Calculated properties

Within DFT-PBEsol, In2Ga2AlP5 (Cm) is found to have a unit cell dimension a of 13.16 Å, a lattice constant b of 3.965 Å and a c lattice constant of 9.731 Å.
Measurements on Nb3Rh (Pm-3n) find a = 5.115 Å (A15). Within DFT-PBEsol, Nb3Rh (Pm-3n) is found to have a unit cell dimension a of 5.106 Å.
CdHgS2 (R3m) was studied in DFT-PBE, where its unit cell dimension a equals 4.217 Å, its c lattice constant equals 20.62 Å, its D$_{calc}$ equals 5.916 g cm⁻³, its mean nearest-neighbor separation equals 2.574 Å and its shortest interatomic contact equals 2.567 Å.
GaAlSb2 (R3m) was studied in DFT (LDA), where its unit cell dimension a equals 4.298 Å, its c lattice constant equals 21.06 Å, its D$_{calc}$ equals 5.030 g cm⁻³, its mean nearest-neighbor separation equals 2.627 Å and its mean Al–neighbor distance (4 nearest neighbors) equals 2.637 Å.
In experiments on Ru (P63/mmc), a = 2.7, c = 4.27 Å (hcp, 293 K) and the density is 12.45 g/cm³ (wrought metal). Within DFT-PBEsol, hexagonal close-packed Ru is found to have a unit cell dimension a of 2.691 Å, a c lattice constant of 4.241 Å, a D$_{calc}$ of 12.62 g cm⁻³, a mean nearest-neighbor separation of 2.629 Å and a shortest interatomic contact of 2.629 Å.
Within DFT-PBE, rhombohedral ordered In$_{0.5}$Ga$_{0.5}$Sb (R3m) is found to have a unit cell dimension a of 4.547 Å and a c lattice constant of 44.60 Å.
Within DFT-PBEsol, Hf substituting for Nb in NbReSi (P-62m) (16.7% Hf) is found to have a unit cell dimension a of 6.832 Å, a c lattice constant of 3.309 Å, a mean dopant-site bond length (CN = 11) of 2.811 Å and a ΔV/V (per-atom volumes) of 0.927 %.
Within DFT-PBEsol, MgO (P42/mnm) is found to have a unit cell dimension a of 5.506 Å and a c lattice constant of 3.275 Å.